Simulation summary

* TaWS₂Se₂ (space group P3m1, no. 156), ε_biax = +1.5% in the (0001) plane, all other strains zero: rVV10 (remark: doubtful: the average over energy may be far from the value at the Fermi level itself, and can even change the other way) density of states N(E) averaged over approximately EF ± 0.2 eV 0.474 states/eV per atom
* Cr₃Se₄, 2D sheet: LDA density of states N(E) averaged over approximately EF ± 0.2 eV 0.479 states/eV per atom, spin polarization around the Fermi energy 85.28 %, largest on-site spin moment 3.825 Bohr magnetons
* tetragonal WSi2 (space group I4/mmm), -1.5% biaxial strain in the (001) plane, other dimensions held: PBEsol density of states N(E) averaged over approximately EF ± 0.2 eV 0.086 states/eV per atom, E(ε) − E(0) 11.03 meV atom⁻¹, half-trace of the in-plane stress tensor (compression negative) -9.122 GPa
* ZrAg₅Sn₂ (space group Pmm2, no. 25), +1% equibiaxial strain in (100): r2SCAN density of states N(E) averaged over approximately EF ± 0.2 eV 0.416 states/eV per atom, E(ε) − E(0) 1.497 meV atom⁻¹, half-trace of the in-plane stress tensor (compression negative) 1.273 GPa
* MoReSe₄ (space group P6̄m2, no. 187), 3 GPa: PBE+D3(BJ) density of states N(E) averaged over approximately EF ± 0.2 eV 0.495 states/eV per atom
* NiCuZn₄ (space group P6/mmm, no. 191): PBE density of states N(E) averaged over approximately EF ± 0.2 eV 0.286 states/eV per atom
* CoCu (space group P6̄m2, no. 187): LDA density of states N(E) averaged over approximately EF ± 0.2 eV 1.186 states/eV per atom, average band velocity magnitude at EF 2.818 10⁵ m/s, spin polarization around the Fermi energy -67.14 %, largest on-site spin moment 1.488 Bohr magnetons
* HfAlC₂ (space group P4/mmm, no. 123): PW91 density of states N(E) averaged over approximately EF ± 0.2 eV 0.608 states/eV per atom, average band velocity magnitude at EF 4.267 10⁵ m/s